First-principles data

Within r2SCAN ΔSCF on r2SCAN+rVV10 geometries, a C atom (in C2H5O; bonded to 3 H and C) of the adsorbed product of the step OH* + EtOH → OEt* + H2O on hydroxylated anatase TiO$_{2}$ (001) facet with 4.7 singly coordinated OH groups per nm² (areal coverage of 0.78 per square nanometer) (remark: the real surface's full reconstruction is left out; the product may have lower forms) is found to have a C 1s binding energy (referenced to the vacuum level of the adsorbate-free surface, calibrated to one measured line) of 290.07 eV.

Within PBEsol ΔSCF on r2SCAN+rVV10 geometries, a C atom (in a molecule with no bond to the surface; bonded to 3 C and Ru; one of 2 alike) of intact adsorbed Ru(EtCp)2 on OH-terminated m-HfO$_{2}$($\bar{1}$11) (terminal OH: 2.3 nm⁻², bridging OH: 2.3 nm⁻²) (areal coverage of 0.76 per square nanometer) (remark: its lab check passed, but had no case like this) is found to have a C 1s binding energy (referenced to the vacuum level of the adsorbate-free surface, calibrated to one measured line) of 289.85 eV.

Within r2SCAN ΔSCF on r2SCAN+rVV10 geometries, a C atom (bonded to H and 2 C; C-C 1.36 to 1.49 Å) of intact adsorbed aniline on bare Si(111) reconstructed 2×2 with adatoms and rest atoms (areal coverage of 0.65 per square nanometer) (remark: the real surface's full reconstruction is left out) is found to have a C 1s binding energy (referenced to the vacuum level of the adsorbate-free surface, calibrated to one measured line) of 288.35 eV.

A C atom (in C2H5Zn; bonded to 3 H and C) of the adsorbed product of the step O-H* + ZnEt2 → O-ZnEt* + C2H6 on chlorinated α-Al$_{2}$O$_{3}$(0001) slab with a terminal Cl density of 5.1 nm⁻² and a bridging OH density of 5.1 nm⁻² (areal coverage of 0.73 per square nanometer) was studied in r2SCAN ΔSCF on r2SCAN+rVV10 geometries (remark: its lab check passed, but had no case like this; the product may have lower forms), where its C 1s binding energy (referenced to the vacuum level of the adsorbate-free surface, calibrated to one measured line) equals 289.94 eV.

Within r2SCAN ΔSCF, an added C atom (bonded to 1 N at 1.39 Å and 4 Ti at 2.15 to 2.25 Å; in the electrode's outer plane) at C on O's site (in the electrode's outer plane) in a stack of amorphous Ta2O5 between TiN(001) electrodes with 5.2 more O per nm² (remark: atoms' shifts narrowly missed their lab check; one small model of the interface; includes a wider rearrangement of the stack; atoms move off their sites; the oxide's binding energies are probably too high) is found to have a C 1s CEBE (zero at E$_{F}$, scale calibrated to one measured line) of 283.54 eV.

A C atom (in CH3O; bonded to 3 H and O) of reacted HCHO (turned into CH3O (with H from the slab, on Si)) on H/Si$_{0.5}$Ge$_{0.5}$(100)-(2×1) with two H per dimer, one on each atom (areal coverage of 0.82 per square nanometer) was studied in r2SCAN ΔSCF on r2SCAN+rVV10 geometries (remark: one random arrangement of the alloy; other products may be lower), where its C 1s binding energy (referenced to the vacuum level of the adsorbate-free surface, calibrated to one measured line) equals 290.89 eV.

Within PBEsol ΔSCF on r2SCAN+rVV10 geometries, a C atom (in C2H7OSn; bonded to 3 H and Sn; one of 2 alike) of the adsorbed product of the step O-SnMe3* + H2O → O-SnMe2(OH)* + CH4 (earlier: SnMe4 binds at O-H and loses Me as CH4) on hydroxylated wurtzite ZnO(0001), with 5.6 bridging OH per nm² (coverage 0.92 per nm²) (remark: its lab check passed, but had no case like this; the slab has an unscreened polarization field; the slab's own field lowers the top's lines by roughly 0.2 eV against the substrate's; the product may have lower forms) is found to have a C 1s binding energy (referenced to the vacuum level of the adsorbate-free surface, calibrated to one measured line) of 287.99 eV.

Within HSE06 ΔSCF on r2SCAN+rVV10 geometries, a C atom (bonded to 3 H and C; one of 3 alike) of intact adsorbed dicobalt hexacarbonyl tert-butylacetylene on clean m-ZrO$_{2}$($\bar{1}$11) (areal coverage of 0.75 per square nanometer) (remark: its lab check passed, but had no case like this; at best metastable, as a reacted form is lower) is found to have a C 1s binding energy (referenced to the vacuum level of the adsorbate-free surface, calibrated to one measured line) of 289.33 eV.

Within PBEsol ΔSCF on r2SCAN+rVV10 geometries, a C atom (in C2H6N; bonded to 3 H and N; one of 2 alike) of reacted Sn(NMe2)4 (split into C6H18N3Sn (on Cu) and C2H6N (on Cu)) on clean Cu(111) (areal coverage of 0.67 per square nanometer) (remark: its lab check passed, but had no case like this; other products may be lower) is found to have a binding energy of the C 1s photoemission line (zero at the Fermi level, calibrated using one measured line) of 284.92 eV.

Within PBEsol ΔSCF on r2SCAN+rVV10 geometries, a C atom (bonded to H and 2 C, and to 2 W of the surface; C-C 1.44 to 1.46 Å, C-surface W 2.54 to 2.62 Å) of intact adsorbed benzotriazole on bare W(110) (coverage 0.88 per nm²) (remark: its lab check passed, but had no case like this) is found to have a binding energy of the C 1s photoemission line (zero at the Fermi level, calibrated using one measured line) of 284.69 eV.

Within RPBE ΔSCF on r2SCAN+rVV10 geometries, a C atom (in C6H7; bonded to H and 2 C, and to Ni of the surface; one of 3 alike) of reacted Pt(MeCp)Me3 (split into C2H6Pt (on Ni and Si), C6H7 (on Ni and Si) and CH3 (on Si)) on clean NiSi(010) surface (indexed in Pnma with b as the shortest axis) (areal coverage of 0.89 per square nanometer) (remark: its lab check passed, but had no case like this; the thin slab distorts; the surface is metastable, as it has a lower form; other products may be lower) is found to have a binding energy of the C 1s photoemission line (zero at the Fermi level, calibrated using one measured line) of 284.30 eV.

Within PBEsol ΔSCF on r2SCAN+rVV10 geometries, a C atom (bonded to H, 2 C and Y; one of 12 alike) of intact adsorbed Y(EtCp)3 on SiO$_{2}$(101) (α-cristobalite, single SiOH: 4.9 nm⁻²) (areal coverage of 0.61 per square nanometer) (remark: its lab check passed, but had no case like this) is found to have a C 1s binding energy (referenced to the vacuum level of the adsorbate-free surface, calibrated to one measured line) of 288.98 eV.

A C atom (bonded to H and 2 C, and to 2 Ru of the surface) of intact adsorbed ZrCp(NMe2)3 on clean Ru(0001) (areal coverage of 0.99 per square nanometer) was studied in PBEsol ΔSCF on r2SCAN+rVV10 geometries (remark: its lab check passed, but had no case like this; partly dissociated, with a bond stretched by over 18%), where its binding energy of the C 1s photoemission line (zero at the Fermi level, calibrated using one measured line) equals 284.49 eV.

A C atom (in C5H14NSi; bonded to 3 H and Si; one of 3 alike) of reacted SiMe3(NMe2) (split into C5H14NSi (on Ti) and H (on Ti)) on clean Ti(0001) (areal coverage of 0.84 per square nanometer) was studied in PBEsol ΔSCF on r2SCAN+rVV10 geometries (remark: its lab check passed, but had no case like this; other products may be lower; the hole is probably overscreened in this small cell; a charge-transfer final state, so the main line may lie higher), where its binding energy of the C 1s photoemission line (zero at the Fermi level, calibrated using one measured line) equals 285.24 eV.

A C atom (in C5HF6O2; bonded to H and 2 C) of reacted hexafluoroacetylacetone (enol) (split into C5HF6O2 (on Cu) and H (on O)) on bare Cu2O(111) (coverage 0.81 per nm²) was studied in r2SCAN ΔSCF on r2SCAN+rVV10 geometries (remark: its lab check passed, but had no case like this; another termination may be more stable; the surface is metastable, as it has a lower form; includes a rearrangement of the slab; other products may be lower; less sure, as electrons probably drifted into a level that the hole pulls down), where its C 1s binding energy (referenced to the vacuum level of the adsorbate-free surface, calibrated to one measured line) equals 289.68 eV.

Within HSE06 ΔSCF on r2SCAN+rVV10 geometries, a C atom (in CH3; bonded to 3 H, and to Ge of the surface; one of 2 alike) of the adsorbed product of the step AlMe2* → AlMe* + Me* (earlier: AlMe3 monomer dissociates at its bond to Me) on bare Ge(100), with buckled dimers (p(2×2)) (coverage 0.78 per nm²) (remark: its lab check passed, but had no case like this; the product may have lower forms) is found to have a C 1s binding energy (referenced to the vacuum level of the adsorbate-free surface, calibrated to one measured line) of 288.59 eV.